First-principles data

amorphous Hf48Zr31Al21 oxynitride with 7% N by r²SCAN+rVV10 (remark: a learned potential made the glass) -> constant-volume specific heat (harmonic approximation, 500 K) 0.420 J/g·K, constant-volume specific heat (harmonic approximation, 600 K) 0.435 J/g·K
amorphous Al51Hf49 oxide by r²SCAN+rVV10 (remark: a learned potential made the glass; this method failed its lab check; its conductivities tend to be low) -> κAF(600 K) 1.10 W/m·K
amorphous SiYOxNy (Si:Y = 78:22, O:N = 62:38) by a learned potential -> ρ_mass 3.281 g/cm^3, atomic number density 77.860 atoms/nm³, mean cation coordination number 4.529
amorphous Ge₀.₂₃Te₀.₇₇ by r²SCAN+rVV10 (remark: a learned potential made the glass) -> constant-volume specific heat (harmonic approximation, 500 K) 0.215 J/g·K, constant-volume specific heat (harmonic approximation, 600 K) 0.215 J/g·K
amorphous Ge₀.₁Sb₀.₂₁Te₀.₅₉Se₀.₁ by r²SCAN+rVV10 (remark: a learned potential made the glass) -> electronic dielectric constant 18.6, zero-frequency dielectric constant 50.4
amorphous Ga–O (40 at.% Ga and 60 at.% O) by r²SCAN+rVV10 (remark: a learned potential made the glass) -> electronic dielectric constant 3.60, zero-frequency dielectric constant 11.9
amorphous Ti₀.₄₇Zr₀.₂₇Al₀.₂₆ by DFT-r2SCAN (remark: a learned potential made the glass; some cells are partly ordered; not converged) -> absolute Seebeck coefficient at 300 K 2.2 μV K⁻¹
amorphous Ge₀.₂₄Sb₀.₂₈Te₀.₂₃Se₀.₂₅ by r²SCAN+rVV10 (remark: a learned potential made the glass; this method failed its lab check; its conductivities tend to be low) -> κAF(100 K) 0.146 W/m·K, κAF(150 K) 0.153 W/m·K, κAF(200 K) 0.156 W/m·K, κAF(250 K) 0.157 W/m·K, κAF(400 K) 0.158 W/m·K, κAF(500 K) 0.159 W/m·K